When Fr2K2OI2 (I4/mmm) is calculated with r²SCAN+rVV10, the mean atomic volume is 40 A^3/atom.
When Y5RuAu2 (Pbam) is calculated with DFT-r2SCAN, the mean atomic volume is 25 A^3/atom.